First-principles data

Crystal & Space group & Theory & Volume [Å³/atom] \\
\hline
TiHf3P5 & Cm & r2SCAN & 18.9 \\
PbSnCdBeAs4 & C2 & r2SCAN & 25.9 \\
ZnNi8Co2 & C2/m & PBEsol & 10.6 \\
TiRu2Ge & Fm-3m & PET-MAD-S 1.6 (machine-learned potential) & 13.8 \\